Compound & Symmetry & Case & Method & Theoretical band gap [eV] & experimental value \\
\hline
monoclinic As2Se3 & P21/c & sheet, 1 layer & PBE0@PBE & 3.31 & bulk As2Se3 (P21/c): band gap = 1.8 eV \\